DFT results

Cu on the Al site at the Σ11 (113)[11̄0] symmetric tilt grain boundary in L1_2 Al₃Sc (one Al atom replaced by solute per 1.11 nm² of GB, 2.6 Å from the boundary plane) was studied in r²SCAN (remark: not checked against measurements), where its E_seg vs. substitutional solute in bulk Al₃Sc (E_seg < 0: segregation favored) equals 0.30 eV.
Sc substituting for Al at the coincidence interface of Al3Sc(111) with N-terminated TiN(111) (one antisite atom per 0.87 nm², matched at 1:4 surface cells, rotated by 0°, TiN strained by -3.4% and -3.4%) was studied in RPBE (remark: not checked against measurements; an idealized interface, with no sites tried inside the TiN), where its ΔE_seg for the lowest-energy segregation site, bulk Al₃Sc substitutional reference (negative = attractive) equals -1.54 eV.
scandium substituted for aluminum at the coincidence interface of Al₃Sc(111) and oxygen-terminated alpha-quartz SiO₂(0001) (interface area per antisite atom 0.87 nm², commensurate at 3:4 surface cells, 30° twist, SiO₂ strains 1.7% / 1.7%) was studied in RPBE (remark: not checked against measurements; an idealized interface, with no sites tried inside the SiO2; the partner has distorted; a lower structure may exist), where its ΔE_seg for the lowest-energy segregation site, bulk Al₃Sc substitutional reference (negative = attractive) equals -1.68 eV.
Within r²SCAN, aluminum on Sc sites in the Al₃Sc(111) / N-terminated WC-type TaN(0001) coincidence interface (substituting on the most compressed Sc site, one antisite atom per 0.87 nm², matched at 1:4 surface cells, rotated by 0°, TaN strained by -1.6% and -1.6%) (remark: not checked against measurements; an idealized interface, with no sites tried inside the TaN) is found to have an E_seg vs. substitutional solute in bulk Al₃Sc (E_seg < 0: segregation favored) of -1.06 eV.
Within r²SCAN, substitutional Al on the Sc site at the Al₃Sc(111)/Ru(0001) coincidence interface (substituting on the most open Sc site, one antisite atom per 0.87 nm², matched at 3:13 surface cells, rotated by 16.1°, Ru strained by 2.7% and 2.7%) (remark: not checked against measurements; an idealized interface, with no sites tried inside the Ru) is found to have an E_seg vs. substitutional solute in bulk Al₃Sc (E_seg < 0: segregation favored) of -0.23 eV.